DFT results

Ir(C2H4)2(acac) on Ir(111) with 5.0 C2H5 nm⁻² preadsorbed, 1.61 nm² cell, acac: acetylacetonate; r2SCAN+rVV10//rev-vdW-DF2 (remark: the same calculation in rev-vdW-DF2 missed its lab check on clean surfaces; it may split as it lands; it binds differently on the clean surface); change in adsorption energy relative to the clean surface (positive = weaker binding) 2.16 eV
OH on the (110) surface of molybdenum precovered with 2.9 (CH3)3CN species per nm², surface cell area 1.75 nm²; r2SCAN+rVV10//rev-vdW-DF2 (remark: the same calculation in rev-vdW-DF2 missed its lab check on clean surfaces; the clean surface's cell may differ in width); change in adsorption energy relative to the clean surface (positive = weaker binding) 0.09 eV
B-precovered Rh(211) slab (11.2 B atoms/nm²) with adsorbed Rh(acac)3, 1.78 nm² cell, acac: acetylacetonate; rev-vdW-DF2 (remark: this method missed its lab check on clean surfaces; the surface itself rearranges; the clean surface was searched harder than the layer); change in adsorption energy relative to the clean surface (positive = weaker binding) 0.19 eV
SiH3Cl adsorbed on Si-terminated MnP-type RhSi(011) (axes b < a < c) precovered with 12.6 Si per nm², 1.58 nm² cell; optB88-vdW//rev-vdW-DF2 (remark: the same calculation in rev-vdW-DF2 missed its lab check on clean surfaces; an adsorbed state may be short-lived; the search may have missed a lower arrangement of the layer; the clean surface was searched harder than the layer; it binds differently on the clean surface); change in adsorption energy relative to the clean surface (positive = weaker binding) 0.13 eV